Computed values

Formula	Space group	System	Method	Result
NaGaCr2O8	C2/m	-	r2SCAN meta-GGA	largest phonon frequency in the Brillouin zone 1067 1/cm; highest zone-centre LO frequency 1067 1/cm; first moment of the normalized phonon density of states 410 1/cm; ΘD from the first moment of the phonon DOS 787 K; width of the largest phonon bandgap 308 1/cm; zero-point energy 76.3 meV/atom
Rb4SnO4	P-1	electrons	HSE06 with spin–orbit coupling	Seebeck coefficient at 600 K and a carrier concentration of 1e+18 cm⁻³ -470 uV/K; Seebeck coefficient at 600 K and a carrier concentration of 1e+19 cm⁻³ -276 uV/K; Seebeck coefficient at 600 K and a carrier concentration of 1e+20 cm⁻³ -109 uV/K
monoclinic As4 Ni2 Pd2 Ti1 Zr2	No. 6	positive charge carriers (holes)	HSE06 with spin–orbit coupling	Seebeck coefficient at 600 K and a carrier concentration of 1e+18 cm⁻³ 3 uV/K; Seebeck coefficient at 600 K and a carrier concentration of 1e+19 cm⁻³ 3 uV/K; Seebeck coefficient at 600 K and a carrier concentration of 1e+20 cm⁻³ 13 uV/K; Seebeck coefficient at 600 K and a carrier concentration of 1e+21 cm⁻³ 41 uV/K
tetragonal Ba2 Cu2 F2 S1 Te1	No. 99	-	HSE06 hybrid DFT	high-frequency dielectric constant ε∞ 5.15; index of refraction 2.27; birefringence magnitude 0.342; reflectance in the transparent region below the gap 0.151; clamped-ion polarisability 23.3 Å³ per formula unit